We ran r2SCAN+rVV10 on SrIn<sub>2</sub>NpCl<sub>8</sub> (P2/m, #10) and found that its resistivity times mean free path along worst axis is 153 ×10⁻¹⁶ Ω m² and its spin polarisation of current is 81 %.